Mn5CrO12 in #12 by r2SCAN+U+rVV10 => electrons per atom (filled shells, Mn 3d) 4.8, band centre from the valence band top (filled shells, Mn 3d) -4.18 eV, electrons per atom (filled shells, Cr 3d) 3.9, band centre from the valence band top (filled shells, Cr 3d) -3.07 eV, electrons per atom (filled shells, O 2p) 4.8, band centre from the valence band top (filled shells, O 2p) -3.20 eV